Simulation summary

With rev-vdW-DF2//r2SCAN+rVV10, we obtain for the reaction N(surface) + 3/2 F2(g) → 3 F(surface) + 1/2 N2(g) on initially bare AlN(10-10), after replacing 6.5 N per nm² by 3 F each (0.93 nm² cell) (remark: not checked against measurements; a rebuilt layer, which a real surface needn't reach) a mean reaction energy (from zero up to this coverage) of -12.05 eV.